Calculated properties

DFT (r2SCAN) predicts that TiIr2Al3 (space group Pmc21) has an ε″ (interband, 3 eV) of 16 and an ε″ (interband, 5 eV) of 13. DFT (r2SCAN) gives Sc3Ru (space group Immm) an average net Bader charge per Sc atom of 0.97 e and an average net Bader charge per Ru atom of -2.90 e. DFT (r2SCAN) predicts that Sr3Ca12Al (space group P4/mmm, no. 123) has an aluminum 3p occupation number per atom of 3.7 and an occupied Al 3p band centre relative to E_F of -1.13 eV. r2SCAN+rVV10 gives TaTe2Br6 (space group P-1) an average Bader volume of Ta of 12.2 Å^3, an average Bader volume of Te of 35.3 Å^3 and an average Bader volume of Br of 35.0 Å^3. DFT (r2SCAN) gives Ca2PtIn8 (space group P4/mmm, no. 123) a formation energy per atom of -0.47 eV per atom. DFT (r2SCAN) gives V5Fe6Ni (space group Immm, no. 71) a N_3d(E_F) of V in states/(eV·V atom) of 0.68, a N_3d(E_F) of Fe in states/(eV·Fe atom) of 0.80 and a N_3d(E_F) of Ni in states/(eV·Ni atom) of 1.40. DFT (r2SCAN) gives La2Rh3PtIn2 (space group P3m1, no. 156) an ε″ (interband, 3 eV) of 11 and an ε″ (interband, 5 eV) of 8.1. hybrid DFT (HSE06) gives Ba3CeTh2N6 (space group C2/m) a calculated E_gap of 1.04 eV. DFT (r2SCAN) predicts that Na4AuSn (space group Fmmm) has an ε″ (interband, 0.5 eV) of 45, an ε″ (interband, 0.75 eV) of 21, an ε″ (interband, 1 eV) of 12, an ε″ (interband, 1.25 eV) of 11, an ε″ (interband, 1.5 eV) of 11 and an ε″ (interband, 2 eV) of 11. r2SCAN+rVV10 gives KAuZrTe3 (space group P2_1/m, no. 11) a density of states at the Fermi level with spin-orbit coupling of 0.013 per eV per atom. DFT (r2SCAN) predicts that Sc2Rh5In (space group Pbam, no. 55) has a worst-axis resistivity scaling figure of merit ρ_0 × λ of 18.0 ×10⁻¹⁶ Ω m². DFT (r2SCAN) gives Sr2Rh5Ga4 (space group Fmmm, no. 69) a reflectance at 450 nm of 47 %, a reflectance at 550 nm of 51 %, a reflectance at 633 nm of 54 % and a reflectance at 650 nm of 55 %. DFT (r2SCAN) gives FrHF3 (space group P21/c) a distance to the convex hull of 15 meV/atom, a theoretical density of 4.61 g/cm^3 and a spin-orbit-corrected formation energy per atom of -1.898 eV per atom. DFT (r2SCAN) gives Gd3BiSn4O14 (space group R-3m, no. 166) a Gd spin moment magnitude (with SOC) of 6.82 μB and a net spin moment with SOC of 6.97 μB per formula unit. DFT (r2SCAN) predicts that LaNiRhGaSn (space group P4/nmm) has an ε″ (interband, 0.5 eV) of 63, an ε″ (interband, 0.75 eV) of 42, an ε″ (interband, 1 eV) of 21, an ε″ (interband, 1.25 eV) of 19, an ε″ (interband, 1.5 eV) of 18 and an ε″ (interband, 2 eV) of 17. DFT (r2SCAN) gives La2CoGe (space group P2_1/m, no. 11) a V/N of 25.9 Å³/atom. DFT (r2SCAN) predicts that Mn2NbAl (space group Fm-3m, no. 225) has an unscreened free-electron (Drude) plasma energy of 4.27 eV, a lowest plasmon energy of 16.87 eV, a total solar absorptance of an opaque surface of 45 %, a fraction of daylight transmitted by a 10-nm-thick film of 25 % and a mean imaginary part of the interband dielectric function from 800 to 2500 nm of 29. DFT (r2SCAN) predicts that La2RhPt4Sn3 (space group P-4m2) has a L* value of 75, an a* of -1, a CIE b* of 7 and a C* value in CIELAB color space of 7. DFT (r2SCAN) gives AgScCr2O8·2H2O (space group P-1, no. 2) a main component V_zz of the EFG tensor at Ag of 8.76 ×10²¹ V/m², a silver electric field gradient (EFG) asymmetry parameter of 0.45, a main component V_zz of the EFG tensor at Sc of -0.79 ×10²¹ V/m², a scandium electric field gradient (EFG) asymmetry parameter of 0.20, an absolute value of the nuclear quadrupole coupling constant of scandium of 4.20 MHz and a highest NQR transition frequency for Sc of 0.897 MHz. r2SCAN+rVV10 predicts that LaZrSb (space group P4/nmm, no. 129) has a real part of the dielectric function at 633 nm of 4.5 and an absorptive part ε_2 of the complex permittivity for 633 nm light of 13. DFT (r2SCAN) gives Cu2InGa3 (space group P-4m2) an abs. cross section per particle volume (small sphere in water, 400–700 nm) of 7.5 μm²/μm³ and an abs. cross section per particle volume (small sphere in water, 700–1350 nm) of 3.5 μm²/μm³. DFT (r2SCAN) gives Mg3PtAg2 (space group P4/mmm, no. 123) a density of states at the Fermi energy of 0.30 per eV per atom. DFT (r2SCAN) gives BaPd3Au2 (space group P6/mmm, no. 191) a density of states at the Fermi energy of 0.51 per eV per atom. r2SCAN+rVV10 predicts that KPbTaSe4 (space group P2_1/m, no. 11) has an average Bader volume of K of 22.1 Å^3, an average Bader volume of Pb of 25.9 Å^3, an average Bader volume of Ta of 15.7 Å^3 and an average Bader volume of Se of 38.0 Å^3. r2SCAN+rVV10 predicts that SnCl4·5H2O (space group C2/c) has a slope of E_g versus pressure of 46.8 meV/GPa, a calculated slope of E_g versus the natural logarithm of volume of -0.87 eV, a calculated rate of change of the minimum vertical gap with the natural logarithm of volume of -0.86 eV and a bulk modulus −V(∂P/∂V) of 18.5 GPa. hybrid DFT (HSE06) predicts that Cu2Fe3Sn(PO4)6 (space group P1, no. 1) has a calculated E_g (direct) of 0.21 eV. DFT (r2SCAN) predicts that RbTlMo2O8 (space group P-3m1, no. 164) has an effective mass of holes in the a–b plane of 4.0 m₀ and a c-axis hole mass m_h,c of 6.1 m₀. r2SCAN+rVV10 predicts that CsUTe6 (space group Pnma, no. 62) has an average Bader volume of Cs of 39.7 Å^3, an average Bader volume of U of 21.3 Å^3 and an average Bader volume of Te of 39.1 Å^3. DFT (r2SCAN) gives Mo4Mn3 (space group P6/mmm, no. 191) an average net Bader charge per Mo atom of 0.05 e and an average net Bader charge per Mn atom of -0.06 e. DFT (r2SCAN) predicts that CuMg2V2O8 (space group P21/c) has an electron effective mass m* of 4.00 m₀. DFT (r2SCAN) predicts that Ca2IrPtN (space group P4/mmm) has a formation energy per atom of -0.78 eV per atom. r2SCAN+rVV10 gives Ba8As2P3 (space group Cmmm, no. 65) a barium 5p occupation number per atom of 6.0, an occupied Ba 5p band centre relative to E_F of -14.27 eV, an arsenic 4s occupation number per atom of 1.8, an occupied As 4s band centre relative to E_F of -9.89 eV, an arsenic 4p occupation number per atom of 4.9 and an occupied As 4p band centre relative to E_F of -1.95 eV.